crystal & space group & case & theory & remark & result & experimental value \\
\hline
Ni2Co7Ir & C2/m, no. 12 & (100) face, 18.7-Å-thick slab & r²SCAN & - & WF 4.46 eV & - \\
Ta3Hf2 & C2/m, no. 12 & (001) face, 14.5-Å-thick slab & GGA-PBEsol & - & WF 3.45 eV & - \\
Lu3Sb3TeO12 & P1 & - & MACE-MPA-0+D3(BJ) (machine-learned potential) & - & highest Γ-point phonon frequency of the simulation cell 672.5 cm⁻¹; E_mix (ref. Sb6TeO12 and Lu6TeO12, both R-3) 30.85 meV/atom & - \\
moissanite-6H (SiC) & - & chromium incorporated on the silicon sublattice (Cr_{Si}) (site 3 of 3), 1-in-24 replacement & HISS & - & calculated widest DOS gap near the Fermi level E_F 2.894 eV; calculated highest occupied to lowest unoccupied eigenvalue gap 2.894 eV; cell spin magnetic moment 2 Bohr magnetons; maximum atom-resolved spin moment 2.005 Bohr magnetons & undoped SiC (6H, P63mc): band gap 3.03 eV (300 K) \\
Ga4SrO7 & C2/c, no. 15 & scandium incorporated on the gallium sublattice (Sc_{Ga}) (site 2 of 2), 1-in-8 replacement & LDA & doubtful: it includes the strain energy of another functional's geometry & substitution energy -3.38 eV & - \\
Mo2HfN3 & P6_322, no. 182 & neutral molybdenum vacancy (V_{Mo}) (site 2 of 2), 36-atom simulation cell, with respect to the elemental phases & r2SCAN+D3(BJ) & - & ΔE_f 0.63 eV & - \\
Co7Ti4Ge6 & Im-3m, no. 229 & gallium incorporated on the germanium sublattice (Ga_{Ge}), 1-in-12 replacement & GGA-PBEsol & - & substitution energy 0.24 eV & - \\
Sr2ZnGa4Al3 & P-4m2 & neutral Ga vacancy (site 3 of 3), 30-atom cell, from the pure elements & r²SCAN & - & ΔE_f 1.85 eV & - \\
Mg5PdIn2 & I4/mmm & - & HSE12s & - & DOS near E_F (about ±0.4 eV) 0.374 states/eV per atom & - \\
MnSe2O5 & C2/c & (001) surface, 7.6 Å film & HSE & - & surface energy 0.16 J/m^2 & - \\
Al3In2P3As2 & Imm2, no. 44 & tin incorporated on the aluminum sublattice (Sn_{Al}) (site 2 of 3), 1-in-15 replacement & mTASK & - & calculated widest DOS gap near the Fermi level E_F 2.189 eV; calculated highest occupied to lowest unoccupied eigenvalue gap 0.000 eV & - \\
SnZn2La5 & I4/mcm, no. 140 & - & AM05 & - & DOS near E_F (about ±0.4 eV) 1.273 states/eV per atom & - \\
Ru2La2GeSi & P4mm, no. 99 & aluminum incorporated on the silicon sublattice (Al_{Si}), 1-in-4 replacement & r²SCAN & - & DOS near E_F (about ±0.4 eV) 0.677 states/eV per atom & - \\
Al2BaS4 & I422, no. 97 & (100) face, 3.8-Å-thick slab & GGA-PBEsol & - & surface energy 0.27 J/m^2 & - \\
NbWS4 & P1 & neutral W vacancy, 36-atom cell & r2SCAN+D3(BJ) & - & DOS near E_F (about ±0.4 eV) 0.500 states/eV per atom & - \\
IrCa2O4 & Cmmm, no. 65 & - & r²SCAN & - & E_f -2.24 eV atom⁻¹ & - \\
Ga5InTe3Se3 & Cm, no. 8 & sheet, 1-layer-thick film & LDA & - & energy of cleavage 0.22 J/m^2 & - \\
GaNi2La2 & C2/c, no. 15 & - & PET-OMat-S (machine-learned potential) & - & lowest zone-center optical phonon frequency (negative if imaginary) 55.66 cm⁻¹ & - \\
Al3La3Si & Imm2, no. 44 & (010) face, 11.0-Å-thick slab & LDA & doubtful: it includes the strain energy of another functional's geometry & surface energy 1.23 J/m^2 & - \\
Pd3Co3Fe2 & P-4m2, no. 115 & gold incorporated on the cobalt sublattice (Au_{Co}) (next to 2 Co, 4 Fe and 6 Pd), 1-in-12 replacement & GGA-PBEsol & - & a-axis length 3.706 Å; lattice parameter c 7.338 Å; average bond length at the dopant site (12 nearest neighbors) 2.678 Å; relative change in volume per atom 1.766 % & - \\
Hf5ZrC3N3 & Amm2 & - & HSE & - & E_f -1.49 eV atom⁻¹ & - \\
SnRh2RuSc4 & R-3m, no. 166 & indium incorporated on the tin sublattice (In_{Sn}), 1-in-4 replacement & BEEF-vdW & - & DOS near E_F (about ±0.4 eV) 0.541 states/eV per atom & - \\
Ca2Pt3AlGe4 & P-4m2 & neutral H interstitial, 30-atom cell & MS1 & - & DOS near E_F (about ±0.4 eV) 0.358 states/eV per atom & - \\
Pd2Li & Fd-3m, no. 227 & neutral palladium antisite on the lithium site (Pd_{Li}), Li-rich environment, 24 atoms per supercell & r²SCAN & doubtful & ΔE_f 1.80 eV & - \\